Within GFN1-xTB (tight binding), SiGe3C4 (space group P-43m) (+1% uniaxial strain along [001]) is found to have a harmonic average of the effective mass of holes over crystal directions of 0.652 m₀, a total energy per atom referenced to zero strain of 0.820 meV per atom and a σ (uniaxial, tension positive) of 2.197 GPa.

Within TPSS, NbW (space group Pm-3m) (remark: doubtful: it includes the strain energy of another functional's geometry) is found to have a structural energy difference relative to the P21/m form of 12.23 meV per atom.